DFT results

Crystal & Space group & Method & Result \\
\hline
Ag2CoV2Se6 & C2/m & r2SCAN meta-GGA & nearest neighbours (Co–Se) 2.39 Å; nearest neighbours (V–Se) 2.42 Å; nearest neighbours (Ag–Se) 2.49 Å \\
Np2MnRb2Te6 & C2/m & r2SCAN+rVV10 & nearest neighbours (Mn–Te) 2.90 Å; nearest neighbours (Np–Te) 3.08 Å; nearest neighbours (Rb–Te) 3.63 Å \\
TlLiKCl3 & P21/m & r2SCAN+rVV10 & nearest neighbours (Li–Cl) 2.29 Å; nearest neighbours (Tl–Cl) 2.91 Å; nearest neighbours (K–Cl) 3.07 Å \\
TiRhLaO6 & C2 & r2SCAN meta-GGA & nearest neighbours (Rh–O) 1.85 Å; nearest neighbours (Ti–O) 1.85 Å; nearest neighbours (La–O) 2.39 Å \\
Al4IrRuNi2 & R-3m & r2SCAN meta-GGA & nearest neighbours (Ni–Al) 2.53 Å; nearest neighbours (Ru–Al) 2.53 Å; nearest neighbours (Ir–Al) 2.55 Å \\
ScTlCs2I6 & R-3 & r2SCAN+rVV10 & nearest neighbours (Sc–I) 2.88 Å; nearest neighbours (Tl–I) 3.36 Å; nearest neighbours (Cs–I) 3.85 Å \\
La5Si3 & I4/mcm & r2SCAN meta-GGA & nearest neighbours (La–La) 3.09 Å; nearest neighbours (Si–Si) 3.09 Å; nearest neighbours (La–Si) 3.12 Å \\
V2O3 & P-1 & r2SCAN+U & nearest neighbours (V–O) 1.94 Å \\
BiAgKRb & Amm2 & r2SCAN+rVV10 & nearest neighbours (Ag–Bi) 2.77 Å; nearest neighbours (K–Bi) 3.68 Å; nearest neighbours (Rb–Bi) 3.68 Å \\
Ga3IrV12 & Pmmm & r2SCAN meta-GGA & nearest neighbours (V–V) 2.28 Å; nearest neighbours (V–Ir) 2.63 Å; nearest neighbours (V–Ga) 2.64 Å \\
Mg30FeSnO32 & P4/mmm & r2SCAN+U & nearest neighbours (Fe–O) 1.96 Å; nearest neighbours (Mg–O) 1.96 Å; nearest neighbours (Sn–O) 2.29 Å \\
Y2Sc3PuS6 & C2/m & r2SCAN meta-GGA & nearest neighbours (Sc–S) 2.60 Å; nearest neighbours (Y–S) 2.72 Å; nearest neighbours (Pu–S) 2.78 Å \\
Na3P3O9·6H2O & P-1 & r2SCAN+rVV10 & nearest neighbours (H–O) 0.97 Å; nearest neighbours (P–O) 1.47 Å; nearest neighbours (Na–O) 2.29 Å \\
Cu4Pt5W & P4/mmm & r2SCAN meta-GGA & nearest neighbours (Pt–Cu) 2.61 Å; nearest neighbours (W–Pt) 2.74 Å \\
InNaCl3 & R3 & r2SCAN+rVV10 & nearest neighbours (In–Cl) 2.52 Å; nearest neighbours (Na–Cl) 2.73 Å \\
K2Hg2Br5 & C2/m & r2SCAN+rVV10 & nearest neighbours (Hg–Br) 2.72 Å; nearest neighbours (K–Br) 3.21 Å \\
Ir2CuO6 & P42/mnm & r2SCAN+U & nearest neighbours (Ir–O) 1.91 Å; nearest neighbours (Cu–O) 1.95 Å \\
C15H11N3O3 & P-1 & r2SCAN+rVV10 & nearest neighbours (C–H) 1.08 Å; nearest neighbours (C–O) 1.22 Å; nearest neighbours (O–N) 1.23 Å; nearest neighbours (N–N) 1.33 Å; nearest neighbours (C–N) 1.35 Å; nearest neighbours (C–C) 1.37 Å \\
WMoB2 & I41md & r2SCAN meta-GGA & nearest neighbours (B–B) 1.88 Å; nearest neighbours (W–B) 2.31 Å; nearest neighbours (Mo–B) 2.32 Å \\
Ca5Si7 & P-62m & r2SCAN meta-GGA & nearest neighbours (Si–Si) 2.38 Å; nearest neighbours (Ca–Si) 2.91 Å \\
Al3Ni2Y & P6/mmm & r2SCAN meta-GGA & nearest neighbours (Ni–Al) 2.47 Å; nearest neighbours (Y–Ni) 2.81 Å \\
Sr2K2CsCl7 & C2/m & r2SCAN+rVV10 & nearest neighbours (Sr–Cl) 2.79 Å; nearest neighbours (K–Cl) 2.98 Å; nearest neighbours (Cs–Cl) 3.84 Å \\
RhBaCsH6 & F-43m & r2SCAN meta-GGA & nearest neighbours (Rh–H) 1.67 Å; nearest neighbours (Ba–H) 2.99 Å; nearest neighbours (Cs–H) 2.99 Å \\
Zn3PtY3Ge2 & P-62m & r2SCAN meta-GGA & nearest neighbours (Pt–Zn) 2.66 Å; nearest neighbours (Zn–Ge) 2.73 Å; nearest neighbours (Y–Pt) 2.87 Å \\